TiV₄Si₃ (#140) / r²SCAN / electrons per atom (filled shells, Ti 3d): 3.1 / band centre from the Fermi level (filled shells, Ti 3d): -1.78 eV / electrons per atom (filled shells, V 3d): 4.0 / band centre from the Fermi level (filled shells, V 3d): -1.81 eV / electrons per atom (filled shells, Si 3p): 3.1 / band centre from the Fermi level (filled shells, Si 3p): -3.69 eV